First-principles data

* NiSi [Pnma], off-center Cl_Ni: LAK + defect scattering theory (remark: not checked against measurements; a host atom left its site as it relaxed) Δρ0,avg/c in the dilute limit 30.7 μΩ cm per at.%
* wurtzite GaN [P63mc], Ag migration by the interstitial mechanism, path: the lowest for long-range travel within one plane, charge +1: PBEsol (remark: not checked against measurements) migration energy 0.26 eV
* Sn-substituted HfO₂ (monoclinic, P21/c) with a Sn cation fraction of 12.5%, fully relaxed Hf₂₈Sn₄O₆₄ supercell, one special quasi-random structure: PBEsol (remark: not checked against measurements) ΔE vs. Pca2_1 -49.5 meV per formula unit
* elementary step CH₃CH₂CH₃* → CH₃CH₂CH₂* + H* at the Al/Co-terminated (110) surface of CoAl: RPBE//rev-vdW-DF2 (remark: not checked against measurements) reaction energy for separately adsorbed reactants and products 0.09 eV